## gaseous SiH2I2, name: diiodosilane
ωB97X-D3(BJ) results
Si Hirshfeld charge: 0.24 e
net charge on each H atom from Hirshfeld population analysis: -0.06 e
net charge on each I atom from Hirshfeld population analysis: -0.06 e

## Al-substituted polar orthorhombic ZrO2 with Al on 6.25% of cation sites and 1.56% of the O sites vacant to compensate it, (001) film, equibiaxial strain -3%, one SQS realization, cell contents Zr30Al2O63
r2SCAN+rVV10 results
volume per cation: 32.22 Å^3
average polar anion displacement relative to the fluorite structure: 0.253 Å
mean in-plane stress (tensile positive): -13.9 GPa

## Si–O scission in SiO2 by F⁻(aq) with NH4⁺(aq) (cluster model: Si(OSiH3)2(OH)-OSiH3), microsolvated by 3 additional H2O, c(preassociated etchant) = 1 mol/L, associative path
PBE0-D3(BJ)/SMD//B3LYP-D4 results
remark: this method missed its lab check
Gibbs free energy of the reactant complex relative to the separated reactants at 25 °C: 13.9 kJ mol⁻¹
G_rel of the 1st TS (forming Si–F bond, 25 °C, zero at separated reactants): 49.0 kJ mol⁻¹
G_rel of the intermediate (adduct, 25 °C, separated reactants as reference): 31.5 kJ mol⁻¹
G_rel(TS2) at 25 °C (Si–O bond rupture, isolated reactants = 0): 70.8 kJ mol⁻¹
G(product complex) − G(separated reactants) at 25 °C: 20.9 kJ mol⁻¹

## gaseous Zr(SH)2⁻, doublet, anion of: bis(sulfanyl)zirconium
ωB97X-D3(BJ) results
central atom–ligand distance d(Zr–S): 2.443 Å
S-Zr-S bond angle: 161 degrees